DFT results

Calculations on a C atom (in CH3; bonded to 3 H, and to 3 Mo of the surface; one of 2 alike) of reacted GaMe3 (split into CH3Ga (on Mo) and 2 × CH3 (on Mo)) on bare Mo(110) (coverage 0.89 per nm²) with PBEsol ΔSCF on r2SCAN+rVV10 geometries (remark: its lab check passed, but had no case like this; other products may be lower) yield a C 1s core-level binding energy relative to EF (calibrated against one experimental peak) of 284.24 eV.
Calculations on decomposition of adsorbed SiH(CH3)3 to adsorbed SiH(CH3)2 and adsorbed CH3 on Ru(0001) with 11.8 preadsorbed Si atoms per nm² (supercell area of 1.02 nm²) with optB88-vdW//rev-vdW-DF2 (remark: the same calculation in rev-vdW-DF2 missed its lab check on clean surfaces' barriers; the surface itself rearranges; the layer rearranges into a lower form than its reference; the barrier may be too high, as the path starts above the reactants' lowest state; counts from the reactant's rearranged layer; the top may be too high, as its layer is in a higher form than the reactant's) yield an energy barrier for the surface reaction from the adsorbed initial state of 1.52 eV.
With PBE0-D3(BJ)//ωB97X-D3(BJ), we obtain for gas-phase silyl group transfer between TaF5 and Si2H6 producing Ta(SiH3)F4 and SiH3F (remark: not checked against measurements) a ΔH of reaction at 298 K of 52.9 kJ mol⁻¹.
Calculations on the reaction Al(Me-amd)(C2H5)* → Al(C2H5)* + Me-amd* on Al-terminated RuAl(100) (Me-amd: N,N'-dimethylacetamidinate) with optB88-vdW//rev-vdW-DF2 (remark: this method puts whole depositions too far uphill) yield a ΔE_rxn (species adsorbed separately) of 0.50 eV.
Calculations on an O atom (neighbours Zn at 1.89 Å (which has 3 O), Zn at 1.97 Å (4 O), Zn at 2.04 Å (4 O), Zn at 2.12 Å (4 O); 3.14 Å from the defect) at an O vacancy (charge +2; the missing O was bonded to 1 In and 3 Zn; nearest metals Zn at 2.2 Å, Zn at 2.6 Å, In at 2.7 Å, Zn at 2.7 Å and Zn at 3.3 Å) in a-InGaZnO (In:Ga:Zn = 3:1:1) (broadening width 1 eV, energies corrected to reproduce the experimental peak in ZnO) with LAK with a full core hole on r2SCAN geometries (remark: not checked against measurements; a learned potential made the glass) yield an O K-edge peak absorption cross section (single peak) of 1.21 Mb.
With optB88-vdW//rev-vdW-DF2, we obtain for the reaction Ti(CH3)2(Cp)* → Ti(CH3)2* + (Cp)* on Al-terminated Al3Ti(110) (remark: the same calculation in rev-vdW-DF2 missed its lab check; only an estimate, as no saddle converged) an energy barrier for the surface reaction from the adsorbed initial state of 1.21 eV.
Calculations on the removal of one surface atom as SiBr4(g) on initially bare Si0.5Ge0.5(100), with buckled dimers (p(2×2)), after adsorbing 8.2 Br per nm² (1.23 nm² supercell) with r2SCAN+rVV10 (remark: not checked against measurements; a rebuilt layer, which a real surface needn't reach; an upper bound; one random arrangement of the alloy) yield a removal energy at the easiest site found, with any ligands taken from the surface of 2.06 eV.
With B2GP-PLYP-D3(BJ)//ωB97X-D3(BJ), we obtain for the gas-phase dissociation AsF2Cl → AsF2 + Cl (remark: not checked against measurements) an energy required to break the bond at T = 0 K of 3.41 eV.
With HSE, we obtain for Si on C's site near the interface of SiO2 on the polar faces of 4H-SiC (0.4 Å into the 4H-SiC from interface 2, the C face, (000-1), of 4H-SiC against SiO2, at a site bonded to 4 Si) (remark: one site in one model) a total spin magnetisation in charge state -2 of 0.00 μ_B, a d_min of the Si atom (bond to Si, q = -2) of 2.205 angstrom and an IAO partial charge on Si (charge state -2) of -0.36 e.
With r²SCAN, we obtain for the aluminum adatom on the calcium-terminated (311) face of C15-type Al2Ca (most stable bulk-truncated termination) (remark: not checked against measurements; a lower path may exist; this ideal face wouldn't be stable in equilibrium) a hTST prefactor for jumps across [0-11] of 190 THz and a ν_imag at the saddle point (magnitude), across [0-11] of 1.4 THz.
With r²SCAN, we obtain for the Σ9 (110) twist grain boundary in bcc W (remark: not checked against measurements) a W_sep (work of separation) of 5.46 J m⁻².
Calculations on the reaction MoCl5 → MoCl4* + Cl* at a full inhibitor layer of 1-octanethiol (bound by OctSH + OH* → C8H17S* + H2O; 4.5 per nm²) on amorphous Al2O3 surface with an OH density of 7.2 nm⁻² (surface cell area 1.11 nm²) with rev-vdW-DF2//r2SCAN+rVV10 (remark: not checked against measurements; from a constrained structure, not a true saddle; one patch of a glass that a learned potential made; the slab has a lower form) yield a TS energy relative to separated reactants of 2.46 eV, a reaction barrier from the adsorbed state of 2.91 eV and an increase in TS energy caused by the inhibitor, relative to the uninhibited surface, each at its best site of 3.87 eV.
With r²SCAN, we obtain for a substitutional Mg impurity at the C site (MgC) in 4H-silicon carbide (2a site, CN = 4 (Si), d_avg = 1.89 Å) a Bader charge on Mg for defect charge state q = +4 of 1.57 e, a Bader charge on Mg for defect charge state q = +3 of 1.60 e, a Bader charge on Mg for defect charge state q = +2 of 1.57 e and a Bader charge on Mg for defect charge state q = 0 of 1.62 e.
Calculations on one Ne atom in normal-density amorphous SiO2 generated by bond switching (at the top of the barrier for crossing a ring of 7 Si and 7 O at one periodic cell's bottleneck, centred 2.41 Å from the nearest atom of the undisturbed structure, closest gas–glass contact Ne–O 2.49 Å) with r2SCAN+rVV10 (remark: the glass is a bond-switching model) yield a neon partial charge from Bader analysis of -0.02 e, a largest single-atom displacement of the glass network of 0.11 angstrom and a distortion energy of the glass matrix of 0.03 eV.
Calculations on the reaction Ni(EtCp)* → Ni(cyclo[C(CHCH3)CHCHCHCH])* + H* on Si-terminated NiSi2(111) with harmonic transition-state theory on rev-vdW-DF2 (remark: this method missed its lab check on barriers; a bond is so stretched that an adsorbate may be little more than its pieces) yield a log10 of the reverse rate constant in s⁻¹ at 300 °C, per site at unit coverages of 5.1.
Calculations on the perfect 60° dislocation in InAs [F-43m] (Burgers vector 1/2⟨110⟩, line along ⟨110⟩, glide plane (111), core structure: glide set, with a 5/7 ring and a single period, dipole array with cores 21 Å apart) with HSE06 on r2SCAN geometries (remark: this method missed its lab check; the cell has little or no gap, so it may not be converged) yield an E_HOMO − E_VBM(bulk) over both dislocation cores, with bulk Eg = 0.36 eV of 0.18 eV and a lowest unoccupied level relative to the bulk VBM (over both cores, bulk band gap 0.36 eV) of 0.39 eV.
With r2SCAN-D4//ωB97X-D3(BJ), we obtain for the gas-phase dissociation BCl(NH2)2 → BCl(NH2) + NH2 (remark: not checked against measurements) an energy required to break the bond at T = 0 K of 5.17 eV.
Calculations on an O atom (bonded to 3 Ga; 3.27 Å from the defect) at interstitial H (charge -1; as a hydroxyl; nearest metals Ga at 2.3 Å, Ga at 2.5 Å, Ga at 2.6 Å, Ga at 2.9 Å and Ga at 3.2 Å) in amorphous Ga2O3 with r²SCAN (remark: not checked against measurements; a learned potential made the glass; metals trap two of the electrons, and in HSE06 such forms are almost never as stable as charge +1; includes a lasting rearrangement of the glass; without the cell's charged background, about 0.2 eV higher per unit of positive charge; with the core hole its sign may differ) yield an O 1s BE shift (initial state only) vs. mean O BE of the defect-free film of -0.58 eV and an initial-state ΔBE(O 1s) vs. the same atom without the defect of -0.61 eV.
With LAK on r2SCAN geometries, we obtain for an O atom (bonded to 4 In at 2.18 to 2.31 Å) (the higher in coupling of 2 such) in amorphous In-Ga oxide (In:Ga = 3:1) (defect-free, quenched sample 2) (remark: such values missed their lab check; a learned potential made the glass) a ¹⁷O quadrupole coupling constant (C_Q) of -2.38 MHz.
With DFT-LDA, we obtain for tetragonal (P42/nmc) HfO2 with Nd on 6.25% of the cation sites and compensating vacancies on 1.56% of the O sites (stress-free, one quasi-random Hf30Nd2O63 cell) (remark: the same calculation in r2SCAN+rVV10 missed its lab check; the tetragonal cell is distorted, and is tetragonal only on average) an orientationally averaged static dielectric constant, clamped cell of 35.4, a smallest principal value of εr^S (static) of 23.7, a middle principal static relative permittivity at fixed strain of 31.7 and a largest eigenvalue of the static dielectric tensor at fixed strain of 50.8.
With r²SCAN, we obtain for an O atom (bonded to 1 Ga and 2 Zn; to 1 Ga and 3 Zn without the defect; 3.06 Å from the defect) at interstitial H (charge -1; as H on metal; nearest metals Zn at 1.6 Å, In at 2.1 Å, Ga at 2.3 Å, Ga at 2.9 Å and Ga at 3.0 Å) in amorphous InGaZnO4 cooled from the melt at 270 K/ps (remark: such values missed their lab check; a learned potential made the glass; usually not the lowest form at this charge) a ¹⁷O quadrupole coupling constant (C_Q) of 5.35 MHz and an asymmetry parameter of the nuclear quadrupole interaction of 0.49.
With HSE06 on r2SCAN geometries, we obtain for an ordered alloy formed by replacing 1 out of every 8 Si atoms with Sn in Si (silicon) [Fd-3m, #227] (neutral Si7Sn supercell, space group P-43m, (111)[11-2] shear, all other stress components relaxed) (remark: not checked against measurements; a rough estimate, from a coarse k-mesh; earlier instabilities weren't tested) an ideal shear strength τ_max (estimated at the strain where the r2SCAN stress peaks) of 7.64 GPa.
With ωB97M-V with measured sublimation enthalpies and rev-vdW-DF2's formation energy of the solid, we obtain for the reaction Co(iPr-dad)2(g) + 3/2 Al(CH3)2Cl(g) → CoAl(s) + 1/2 AlCl3(g) + 23/6 CH3CHCH2(g) + 4 HCN(g) + 7/2 CH4(g) (iPr-dad: 1,4-diisopropyl-1,4-diazabutadiene) (remark: this method missed its lab check) a reaction enthalpy ΔH at T = 298 K of 3.52 eV.
With HISS, we obtain for near-interface regular oxygen atom, a-HfO2 on a-InGa3Zn2O8 (0.7 Å into the amorphous InGa3Zn2O8 from interface 2, total charge +1, reaction: O-H → H on another O, sought towards the channel's middle) (remark: one path at one site in one model; an end point may not be fully relaxed; may include a change elsewhere in the stack; not checked against measurements) an Ea,fwd of 0.15 eV.
With HSE06 on r2SCAN geometries, we obtain for ZnO (P63mc) with Sc on 6.25% of the Zn sites (2.6×10²¹ cm⁻³) (periodic array of neutral dopants, at the undoped r2SCAN lattice, no spin-orbit coupling) (remark: not checked against measurements) a Fermi level relative to the conduction band minimum of 1.788 eV.
With r²SCAN, we obtain for an O atom (bonded to 2 In and 1 Ga; 3.17 Å from the defect) at an O vacancy holding one H (charge -1; as H on metal; the missing O was bonded to 2 In and 1 Ga; nearest metals In at 1.4 Å, In at 1.9 Å, Ga at 2.2 Å, In at 3.4 Å and In at 3.4 Å) in amorphous In-Ga oxide (In:Ga = 2:1) (remark: not checked against measurements; a learned potential made the glass; metals trap two of the electrons, and in HSE06 such forms are almost never as stable as charge +1; without the cell's charged background, about 0.2 eV higher per unit of positive charge; with the core hole its sign may differ) an O 1s BE shift (initial state only) vs. mean O BE of the defect-free film of -0.51 eV and an initial-state ΔBE(O 1s) vs. the same atom without the defect of -0.15 eV.
With r²SCAN, we obtain for a single Al impurity atom in glassy SiOₓ with x = 1.75 (net charge +1, mean of the cells) (remark: not checked against measurements; the glass is a bond-switching model) an overall barrier to travel 10 Å from the most stable position of 2.20 eV.
Calculations on solid C2H4Cl6Ge2 (SMILES [Cl][Ge]([Cl])([Cl])[CH2][CH2][Ge]([Cl])([Cl])[Cl]) (molecular solid, P21/c, 2 f.u. per primitive cell, assumed isostructural with the silicon analogue) with PBE0-D4//rev-vdW-DF2 (remark: the same calculation in rev-vdW-DF2 missed its lab check on differences between like compounds; melting and decomposition are ignored) yield a log10(p_vap/Pa) at 0 °C of -1.0, a log10(p_vap/Pa) at 25 °C of 0.4, a log10(p_vap/Pa) at 50 °C of 1.6, a log10(p_vap/Pa) at 100 °C of 3.5 and a temperature at which the vapour pressure of the solid reaches 1 Torr of 336 K.
Calculations on the gas-phase dipolar dissociation e⁻ + AlH3(OH2) → AlH3⁻ + H2O⁺ + e⁻ with ωB97M-V//ωB97X-D3(BJ) (remark: not checked against measurements) yield a thermodynamic threshold energy at 0 K of 12.97 eV.
Calculations on the transition state of the gas-phase reaction SiCl(CH3)3 + cyclo[NHSiH2NHSiH2] → Si(CH3)3(cyclo[NSiH2NHSiH2]) + HCl (singlet path; second reactant: a molecular model of a silazane ring of two Si; surface modeled: silicon nitride) with ωB97X-D3(BJ) yield a d(H–Cl) of the forming bond of 2.17 angstrom and a Mayer bond order of the incipient H···Cl bond of 0.10.
With r2SCAN + Boltzmann transport with a constant relaxation time, we obtain for Rh3 Si2 Y1 [Imma, #74] (DFT-r2SCAN optimised structure, c0 < a0 < b0) (remark: this method missed its lab check on Hall coefficients for a constant mean free path; a component's sign depends on the scattering that is assumed; so anisotropic that a polycrystal's value can lie far from the mean) an ordinary RH (B ∥ a, B → 0, 295 K) of 12.1 ×10⁻¹⁰ m³/C, an ordinary Hall coefficient R0 at 295 K in a weak field parallel to b (negative for electron-like carriers) of 26.6 ×10⁻¹⁰ m³/C, a RH (ordinary, B → 0, B ∥ c, T = 295 K, negative if electron-like) of 32.7 ×10⁻¹⁰ m³/C and an ordinary Hall coefficient R0 in the weak-field limit at 295 K, averaged over directions (negative for electron-like carriers) of 23.8 ×10⁻¹⁰ m³/C.
With DD-RSH-CAM, we obtain for a substitutional As impurity at the O site (AsO) in monoclinic hafnium oxide (Wyckoff position 4e, coordinated by 3 Hf and 1 O at an average distance of 2.19 Å) (remark: a further charge may be stable; this method missed its lab check) a maximum stable charge state of 5 e and a lowest stable net charge of -1 e.